When 33R-CSi (space group R3m, no. 160) (at 4 GPa) is calculated with GFN1-xTB (tight binding), the hole mass (harmonic mean over directions) is 0.934 m_e. Experimentally, CSi (phase not stated) at ambient pressure has a hole mass of 1 m_e (mean value).